Within r²SCAN, interstitial C next to a vacancy of Rh in RhSi (space group P213) (in a hole beside the vacant site) (remark: not checked against measurements) is found to have a ΔEf relative to the most stable C site (Rh-rich limit set by E_f = 0 for a native defect) of 2.62 eV, a ΔEf relative to the most stable C site (Si-rich limit set by E_f = 0 for a native defect) of 0.00 eV and a formation energy relative to the most stable C site, at the midpoint of the chemical potential range of 0.68 eV.
The C-vacancy pair (C(i)–V(Al)) in zirconium trialuminide (space group Pm-3m, no. 221) was studied in RPBE (remark: not checked against measurements), where its ΔEf relative to the most stable C site (Al-rich limit set by E_f = 0 for a native defect) equals 0.59 eV, its ΔEf relative to the most stable C site (Zr-rich limit set by E_f = 0 for a native defect) equals 0.22 eV and its formation energy relative to the most stable C site, at the midpoint of the chemical potential range equals 0.40 eV.
Interstitial C next to a vacancy of Cu in Cu3Al (space group Pmmn) (vacancy on the 2b Cu site, with the a axis shorter than b) was studied in RPBE (remark: not checked against measurements; a lower pair with a displaced host atom isn't counted), where its ΔEf relative to the most stable C site (Cu-rich limit set by E_f = 0 for a native defect) equals 0.81 eV, its ΔEf relative to the most stable C site (Al-rich limit set by E_f = 0 for a native defect) equals 0.65 eV and its formation energy relative to the most stable C site, at the midpoint of the chemical potential range equals 0.73 eV.
Within r²SCAN, the C-vacancy pair (C(i)–V(Al)) in NiAl3 (space group Pnma, no. 62) (vacancy on the 4c Al site) (remark: not checked against measurements) is found to have a ΔEf relative to the most stable C site (Al-rich limit set by E_f = 0 for a native defect) of 1.66 eV, a ΔEf relative to the most stable C site (Ni-rich limit set by E_f = 0 for a native defect) of 0.50 eV and a formation energy relative to the most stable C site, at the midpoint of the chemical potential range of 0.83 eV.
The C-vacancy pair (C(i)–V(Zr)) in AlZr (space group Cmcm, no. 63) was studied in GGA-PBEsol (remark: not checked against measurements; only metastable, as the same atoms are lower as a pair), where its ΔEf relative to the most stable C site (Zr-rich limit set by E_f = 0 for a native defect) equals 4.03 eV, its ΔEf relative to the most stable C site (Al-rich limit set by E_f = 0 for a native defect) equals 2.89 eV and its formation energy relative to the most stable C site, at the midpoint of the chemical potential range equals 3.46 eV.
Within RPBE, C at a vacancy of Au near Au on Al's site in AlAu (space group P21/m, no. 11) (replacing one 2e Al atom whose nearest neighbor is Au at 2.61 Å, cell with β = 92°) (remark: not checked against measurements; a lower pair with a displaced host atom isn't counted; may depend on the cell's size) is found to have a ΔEf relative to the most stable C site (Au-rich limit set by E_f = 0 for a native defect) of 0.05 eV, a ΔEf relative to the most stable C site (Al-rich limit set by E_f = 0 for a native defect) of 1.77 eV and a formation energy relative to the most stable C site, at the midpoint of the chemical potential range of 0.91 eV.
Within RPBE, the C-vacancy pair (C(i)–V(Os)) in osmium monosilicide (space group Pm-3m, no. 221) (remark: not checked against measurements) is found to have a ΔEf relative to the most stable C site (Os-rich limit set by E_f = 0 for a native defect) of 2.03 eV, a ΔEf relative to the most stable C site (Si-rich limit set by E_f = 0 for a native defect) of 0.00 eV and a formation energy relative to the most stable C site, at the midpoint of the chemical potential range of 0.15 eV.
Within GGA-PBEsol, the C-vacancy pair (C(i)–V(Ag)) in silver (space group Fm-3m, no. 225) (remark: not checked against measurements) is found to have a defect formation energy relative to the lowest-energy C site of 0.92 eV.
The C-vacancy pair (C(i)–V(Al)) in titanium trialuminide (space group I4/mmm, no. 139) (vacancy on the 4d Al site, D022 structure) was studied in r²SCAN (remark: not checked against measurements), where its ΔEf relative to the most stable C site (Al-rich limit set by E_f = 0 for a native defect) equals 2.45 eV, its ΔEf relative to the most stable C site (Ti-rich limit set by E_f = 0 for a native defect) equals 1.79 eV and its formation energy relative to the most stable C site, at the midpoint of the chemical potential range equals 2.12 eV.